First-principles data

Formula, Case, Method, Remark, Result
a-HfO₂/a-SiO₂ stack, "O vacancy with added F (charge +1; 0.1 Å into the amorphous HfO2 from the interface; nearest its centre are F at 0.0 Å, Si at 1.6 Å and Hf at 2.3 Å) in a stack", PBEsol on HSE06 geometries, atoms' shifts narrowly missed their lab check; one small model of the interface, "defect-induced O 1s BE shift in the initial-state approximation (one atom, 2.8 Å from the defect center) 0.30 eV; defect-induced O 1s BE shift in the initial-state approximation (one atom, 3.1 Å from the defect center) 0.34 eV; defect-induced Si 2p BE shift in the initial-state approximation (one atom, 3.1 Å from the defect center) 0.51 eV; defect-induced O 1s BE shift in the initial-state approximation (one atom, 3.2 Å from the defect center) 0.20 eV; defect-induced chemical shift of the oxygen 1s binding energy (initial state, one atom, lower-valued of 2 environments at 3.3 Å from the defect centre) 0.17 eV; defect-induced initial-state O 1s binding-energy shift for one atom 3.3 Å from the defect center (higher-valued of 2 site types at that distance) 0.34 eV"
SiO₂/4H-SiC stack with (0001) and (000-1) interfaces, "interstitial C (charge +2; 1.4 Å into the amorphous SiO2 from the interface at the Si face (0001) of 4H-SiC; nearest its centre are C at 0.0 Å, H at 1.1 Å and O at 1.2 Å) in a stack", PBEsol on HSE06 geometries, atoms' shifts narrowly missed their lab check; one small model of the interface; a bond of the stack has broken, "defect-induced O 1s BE shift in the initial-state approximation (one atom, 2.8 Å from the defect center) 1.37 eV; defect-induced C 1s BE shift in the initial-state approximation (one atom, 2.9 Å from the defect center) 1.63 eV; defect-induced Si 2p BE shift in the initial-state approximation (one atom, 3.2 Å from the defect center) 2.26 eV; defect-induced O 1s BE shift in the initial-state approximation (one atom, 3.2 Å from the defect center) 0.93 eV; defect-induced chemical shift of the silicon 2p binding energy (initial state, one atom, lower-valued of 2 environments at 3.4 Å from the defect centre) 1.08 eV; defect-induced initial-state Si 2p binding-energy shift for one atom 3.4 Å from the defect center (higher-valued of 2 site types at that distance) 1.14 eV"
SiO₂-covered Si(110), "O vacancy (charge 0; 5.5 Å into the amorphous SiO2 from the interface; nearest its centre are Si at 1.3 Å, Si at 1.4 Å and O at 2.4 Å) in a stack", PBEsol on HSE06 geometries, atoms' shifts narrowly missed their lab check; one small model of the interface, "defect-induced O 1s BE shift in the initial-state approximation (one atom, 4.0 Å from the defect center) 0.01 eV"